DFT results

* threefold-coordinated C atom (Si_3≡C•) near the interface of SiO<sub>2</sub> on polar 4H-SiC faces, 0.8 Å into the 4H-SiC from interface 2, the C face, (000-1), of 4H-SiC against SiO2, total charge 0, reaction: C• + H2O → C-OH + H: HISS + transition-state theory with a kT/h prefactor (remark: one path at one site in one model; the released atom ends up bonded, not free; an end point may not be fully relaxed; not checked against measurements) log10 of the zero-point-corrected reverse rate per second (at 125 °C) 1.8, log10 of the zero-point-corrected reverse rate per second (at 400 °C) 6.6
* O vacancy in the vicinity of the a-SiO<sub>2</sub>/a-HfO<sub>2</sub> interface, 2.0 Å into the amorphous HfO2 from interface 1, total charge 0, reaction: among the atoms of the O vacancy + H2, a step that breaks Hf-H, Hf-O, Hf-H, Hf-O, Hf-O and Hf-H and forms Hf-O, Hf-H, Hf-O, Hf-O, Hf-O, Hf-O, Hf-H, Hf-H and O-Si: HSE06 + transition-state theory with a kT/h prefactor (remark: one path at one site in one model; a more direct path may be much lower; may include a change elsewhere in the stack; not checked against measurements) log10 of the zero-point-corrected reverse rate per second (at 125 °C) 5.9, log10 of the zero-point-corrected reverse rate per second (at 400 °C) 9.0
* SiO2 on Si0.75Ge0.25(110) strained to Si, Si dangling bond (backed by three Si, a centre of the Pb family) near the interface, 0.9 Å into the Si0.75Ge0.25 from interface 1, total charge 0, reaction: Si• + H2 → Si-H + H: RPBE + transition-state theory with a kT/h prefactor (remark: one path at one site in one model; the released atom ends up bonded, not free; the products have a lower arrangement; the same calculation in HSE06 missed its lab check) log10 of the zero-point-corrected reverse rate per second (at 125 °C) 8.1, log10 of the zero-point-corrected reverse rate per second (at 400 °C) 10.3
* a regular O atom near the interface of amorphous Al2O3 on amorphous InGaZn4O7, 5.1 Å into the amorphous Al2O3 from interface 2, total charge +1, reaction: O-H → H on another O, sought towards the channel's middle: HSE06 + transition-state theory with a kT/h prefactor (remark: one path at one site in one model; the products have a lower arrangement; not checked against measurements) log10 of the zero-point-corrected reverse rate per second (at 125 °C) 6.5, log10 of the zero-point-corrected reverse rate per second (at 400 °C) 9.4